Simulation summary

At the r²SCAN level, an O vacancy holding one H (charge -1; with two electrons trapped on metals) in amorphous InGaZnO₄ generated with a cooling rate of 3 K/ps (remark: not checked against measurements; a learned potential made the glass; with the core hole its sign may differ; some sites may ionize in a larger cell; some sites include a lasting rearrangement of the glass; most sites are probably less stable than at charge +1) shows an initial-state O 1s ΔBE scatter (1σ) among 29 sites, each averaged over O within 4 Å of the defect, relative to the same atoms without the defect of 0.07 eV.